Calculated properties

formula; symmetry; functional; result; lab value
Sc4AlInN6; #6; PBEsol; frequency of the lowest Γ-point optical mode (negative values denote imaginary frequencies) 135.7 1/cm; -
wurtzite zinc telluride; -; PBE; "a-axis lattice constant 4.360 Å; unit cell dimension c 7.175 Å; crystallographic density Dx 5.426 g/cc; avg. NN distance rNN 2.675 Å"; "a = 4.31, c = 7.09 Å (wurtzite, 298 K); ZnTe (cubic, F-43m): density = 5.67 g/cm³ (single crystal)"